| crystal | space group | method | result |
|---|---|---|---|
| ordered RbTe₀.₅S₁.₅ | No. 14 | r2SCAN+rVV10 | sulfur 3p band centre (filled states only, valence band top at zero) -1.18 eV |
| Co₁₂La₂As₇ | No. 174 | r²SCAN | net magnetization 0.53 μB per atom |
| Fe₂YBa₃O₈ | No. 164 | r2SCAN+U | theoretical density 5.32 g cm⁻³ |
| ordered Ba₀.₂₅Sr₀.₇₅S | No. 65 | HSE06 | calculated band-gap energy 3.30 eV |
| LuSbI₆ | No. 5 | r2SCAN+rVV10 shifted to the HSE06 gap | n(589 nm, E ⊥ ab) 2.57; RI at 589 nm (along b) 2.69; real part of the refractive index for E ∥ a at 589 nm 2.69 |
| ZnSrPoO₅ | No. 15 | r²SCAN | formation energy per atom -1.64 eV atom⁻¹ |
| BaSi₂As₂ | No. 105 | r2SCAN+rVV10 | bulk modulus B 59 GPa |
| InLiCs₂Sb₂ | No. 72 | r2SCAN+rVV10 | average Bader charge of Cs 0.69 e; average Bader charge of Li 0.88 e; average Bader charge of In 0.42 e; average Bader charge of Sb -1.33 e |